Computed values

We ran r2SCAN on rhombohedral AlGa₂RhSc₄ (R3̄m, no. 166) and found that its colour CIELAB (L*) is 75, its colour CIELAB (a*) is 1, its colour CIELAB (b*) is 3 and its colour CIELAB (C*) is 3. We ran r2SCAN on Pd3Si (I-4) and found that its states at the Fermi level per eV per atom of its element (Pd 4d) is 0.30 and its states at the Fermi level per eV per atom of its element (Si 3p) is 0.40. When monoclinic SnPd₈Sb₂ (Cm, no. 8) is calculated with r2SCAN, the plasma frequency is 4.35 eV, the rms Fermi velocity is 5.85 ×10⁵ m/s, the resistivity times mean free path is 15.9 ×10⁻¹⁶ Ω m², the lowest plasma frequency is 3.42 eV, the highest plasma frequency is 4.87 eV and the resistivity times mean free path along best axis is 12.7 ×10⁻¹⁶ Ω m². When tetragonal PbAgRb₂F₆ (I4/m, no. 87) is calculated with r2SCAN, the nearest neighbours (Ag–F) is 2.28 Å, the nearest neighbours (Pb–F) is 2.30 Å and the nearest neighbours (Rb–F) is 2.93 Å. We ran r2SCAN+rVV10 on trigonal ordered W₀.₂₅Mo₀.₇₅Se₀.₅S₁.₅ (P3m1, no. 156) and found that its band centre from the valence band top (filled shells, S 3p) is -4.09 eV. We ran r2SCAN+U+rVV10 on tetragonal VFr₂Br₆ (I4/mmm, no. 139) and found that its electron density of states mass is 1.3 m_e, its effective density of conduction states at 300 K is 3.6e+19 per cm³, its distance to the next conduction band of its spin is 0.22 eV, its distance to the conduction bottom of the other spin is 0.95 eV, its hole mass is 2.0 m_e and its hole density of states mass is 4.3 m_e. When Ir6ZnGa5 (Immm) is calculated with r2SCAN, the electrons per atom (filled shells, Ga 4p) is 2.2 and the band centre from the Fermi level (filled shells, Ga 4p) is -5.49 eV. When tetragonal Al₄HfSc₅ (P4/mmm, no. 123) is calculated with r2SCAN, the colour CIELAB (L*) is 79, the colour CIELAB (a*) is 0.00, the colour CIELAB (b*) is 2 and the colour CIELAB (C*) is 2. We ran r2SCAN on Sc6CoZn5 (Cmmm) and found that its states at the Fermi level is 0.63 per eV per atom. When triclinic LiV₂F₁₀·2H₂O (P1, no. 1) is calculated with r2SCAN+U+rVV10, the electrons per atom (filled shells, V 3d) is 2.6, the band centre from the valence band top (filled shells, V 3d) is -5.54 eV, the electrons per atom (filled shells, O 2p) is 5.0, the band centre from the valence band top (filled shells, O 2p) is -5.25 eV, the electrons per atom (filled shells, H 1s) is 0.3 and the band centre from the valence band top (filled shells, H 1s) is -8.22 eV. We ran r2SCAN on triclinic Cr₁₃V₂ (P1̄, no. 2) and found that its formation energy is 0.0 eV per atom. We ran r2SCAN+U shifted to the HSE06 gap on monoclinic NbTiO₄ (Cm, no. 8) and found that its refractive index at long wavelengths is 2.98, its electronic permittivity is 8.88, its refractive index at 589 nm is 2.31, its birefringence at long wavelengths is 0.750, its birefringence at 589 nm is 0.603 and its onset of direct absorption at 1 per μm is 0.88 eV.